DFT results

Formula & Space group & Theory & Remark & Result \\
\hline
SrSn$_2$Bi$_2$ & P2$_1$/m, No. 11 & r²SCAN+rVV10 & - & unscreened Drude ħω_p 3.15 eV; lowest bare plasma energy over all polarisations 2.33 eV; first (lowest) plasmon energy 12.90 eV; plasmonic figure of merit −ε′/ε″ at 633 nm 0.39; solar energy absorption of an opaque layer 34 %; luminous transmittance T$_{lum}$ for a 10 nm thin film 17 % \\
Ti$_2$PtZn$_2$ & I4/mmm, No. 139 & r2SCAN meta-GGA & - & small-sphere absorption in water over the 400–700 nm range 13 μm²/μm³; small-sphere absorption in water over the 700–1350 nm range 5.6 μm²/μm³ \\
Sc$_3$Ir$_2$Ga$_3$ & P$\bar{6}$2m, No. 189 & r2SCAN meta-GGA & - & bare plasma frequency ω$_{pl}$ 4.01 eV; RMS Fermi velocity 5.03 ×10⁵ m/s; figure of merit ρ$_{0λ}$ 16.4 ×10⁻¹⁶ Ω m²; min. plasma freq. 3.38 eV; largest principal plasma frequency 5.04 eV; ρλ product along the best axis 11.0 ×10⁻¹⁶ Ω m² \\
TlNpMoO$_6$ & P$\bar{3}$1c, No. 163 & r²SCAN+U & - & Mo–O nearest-neighbor distance 1.96 Å; Np–O nearest-neighbor distance 2.08 Å; Tl–O nearest-neighbor distance 2.84 Å \\
ZnGeO$_3$ & Amm2, No. 38 & r2SCAN meta-GGA & - & electron effective mass for density of states calculations 0.34 mₑ; conduction-band effective DOS at 300 K 4.9e+18 cm^-3; energy separation to the next conduction band 3.08 eV; effective mass (holes) 1.8 mₑ; m*$_{DOS}$,h 5.4 mₑ; effective DOS N$_v$ (T = 300 K) 3.1e+20 cm^-3 \\
Y$_2$Pt$_4$ZnSi$_3$ & P$\bar{4}$m2, No. 115 & r2SCAN meta-GGA & - & reflectance at 450 nm 38 %; reflectance at 550 nm 45 %; reflectance at 633 nm 54 %; reflectance at 650 nm 56 % \\
RbPb$_2$F$_7$ & Cmmm, No. 65 & HSE06 hybrid DFT & - & calculated energy gap 0.00 eV \\
Cr2Ru2N & R-3m & r2SCAN meta-GGA & - & B$_0$ 232 GPa \\
MgPdZn$_2$Ga & Cmcm, No. 63 & r2SCAN meta-GGA & - & color coordinate L* 85; CIE 1976 a* coordinate -3; b* 1; metric chroma C*$_{ab}$ 3 \\
Mg$_6$PdZn$_5$ & P2/m, No. 10 & r2SCAN meta-GGA & - & density ρ 4.72 g/cm^3 \\
TiTaV2O6 & P1 & r²SCAN+U & - & magnitude of the Ti spin magnetic moment with spin-orbit coupling 0.67 Bohr magnetons; magnitude of the V spin magnetic moment with spin-orbit coupling 2.09 Bohr magnetons \\
SrTiSi2O7 & C2 & r2SCAN meta-GGA & - & effective electron mass at 24° to the ab-plane normal 17 mₑ; effective electron mass at 7° to the [10$\bar{1}$] direction 20 mₑ; m$_e$*[010] 34 mₑ \\
Ba$_2$Ga$_5$Al$_3$ & P$\bar{4}$m2, No. 115 & r2SCAN meta-GGA & - & reflectance at 450 nm 63 %; reflectance at 550 nm 60 %; reflectance at 633 nm 58 %; reflectance at 650 nm 58 % \\
La4GaSbO & Cmcm & r²SCAN+rVV10 & - & average QTAIM charge of La 1.27 e; average QTAIM charge of Ga -1.81 e; average QTAIM charge of Sb -1.85 e; average QTAIM charge of O -1.43 e \\
Y$_3$HfZr$_2$N$_6$ & C2/m, No. 12 & r2SCAN meta-GGA & - & magnitude of C$_Q$(Zr) 5.22 MHz; highest-frequency Zr NQR line 1.56 MHz \\
La2TiP2N6 & R-3m & r2SCAN meta-GGA & - & occupation n_5d per La atom 1.3; barycentre of the filled part of the La 5d band referenced to the valence band edge E$_v$ -3.41 eV; occupation n_4f per La atom 0.2; barycentre of the filled part of the La 4f band referenced to the valence band edge E$_v$ -2.30 eV; occupation n_3d per Ti atom 2.2; barycentre of the filled part of the Ti 3d band referenced to the valence band edge E$_v$ -4.42 eV \\
PdAu & Pmma, No. 51 & r2SCAN meta-GGA & - & bandwidth of hyperbolic dispersion 0.00 eV; absorptive part ε$_2$ of the interband dielectric function averaged from 800 to 2500 nm 33 \\
CaYMg2 & P4/mmm & r2SCAN meta-GGA & - & Bader volume averaged over Ca sites 18.0 Å3; Bader volume averaged over Y sites 25.4 Å3; Bader volume averaged over Mg sites 37.2 Å3 \\
Ba$_2$Mg$_3$Pd$_2$ & C2/m, No. 12 & r2SCAN meta-GGA & metallic, and in good metals electrons carry most of the heat & bulk/shear modulus ratio 2.06; speed of longitudinal sound waves 3.48 km/s; transverse sound velocity 1.89 km/s; mean sound velocity v$_m$ 2.11 km/s; T$_D$ 208 K; κ$_{min}$ 0.44 W/mK \\
LiEuSiO$_4$ & P2$_1$/c, No. 14 & HSE06 hybrid DFT & - & calculated energy gap 3.55 eV \\
Hg$_3$HfSe$_2$Cl$_6$ & P$\bar{3}$m1, No. 164 & r²SCAN+rVV10 & - & occupation n_5d per Hg atom 9.9; barycentre of the filled part of the Hg 5d band referenced to the valence band edge E$_v$ -5.34 eV; occupation n_5d per Hf atom 2.4; occupation n_4p per Se atom 4.6; barycentre of the filled part of the Se 4p band referenced to the valence band edge E$_v$ -1.61 eV; occupation n_3p per Cl atom 5.5 \\
Chevrel phase InMo$_6$S$_8$ & - & r2SCAN meta-GGA & - & bare plasma frequency ω$_{pl}$ 1.62 eV; RMS Fermi velocity 2.03 ×10⁵ m/s; figure of merit ρ$_{0λ}$ 40.9 ×10⁻¹⁶ Ω m²; min. plasma freq. 1.44 eV; largest principal plasma frequency 1.95 eV; ρλ product along the best axis 28.6 ×10⁻¹⁶ Ω m² \\
C$_{18}$H$_{26}$N$_2$O$_{20}$Yb$_2$ & P$\bar{1}$, No. 2 & r²SCAN+rVV10 & - & E$_{VBM}$ − E$_{VBM}$(opposite spin) 0.18 eV; E$_{CBM}$(opposite spin) − E$_{CBM}$ 2.49 eV \\
Ba5InGe2 & I4/mcm & r2SCAN meta-GGA & - & electric field gradient V$_{zz}$ at In -10.7 ×10²¹ V/m²; asymmetry parameter of the electric field gradient at In 0.00; magnitude of C$_Q$(In) 201 MHz; highest-frequency In NQR line 33.4 MHz; electric field gradient V$_{zz}$ at Ge 10.0 ×10²¹ V/m²; asymmetry parameter of the electric field gradient at Ge 0.04 \\